First-principles data

OH-terminated amorphous SiO2 (4.1 OH nm⁻²), bis(cyclopentadienyl)dimethylhafnium adsorbed, A = 1.45 nm² per cell by r2SCAN+rVV10 (remark: one patch of a glass that a learned potential made; the slab has a lower form) -> adsorption-induced dipole moment per cell, positive if its positive end points away from the surface 0.20 e Å, adsorption-energy ZPE correction 0.05 eV, harmonic ΔS of adsorption at 250 °C and 1 bar -197 J/(mol K)
monoclinic Ga1 In1 O4 Zn1 in P2/m, no. 10, interstitial H paired with a Ga vacancy, ordered cations, spin moment of 1 μB in the +1 charge state and 0 μB in the 0 charge state by DD-r2SCAN (remark: one charge is never the lowest (negative U)) -> ΔQ (+1/0) 3.14 amu^½ Å, maximum displacement of any atom between the q = +1 and q = 0 geometries 0.16 Å